Formula; Space group; Theory; Mean atomic volume [Å^3/atom]
BaMn2N2; P3; DFT (r2SCAN); 17.3
GaAlO3; R3c; r²SCANh; 9.0